C5H11F4N2P in P-1; r2SCAN+rVV10; energy of formation -0.70 eV per atom